| formula | symmetry | method | net magnetic moment [μB per atom] |
|---|---|---|---|
| Fe2PdPtTe8 | C2/m | GAM | 0.21 |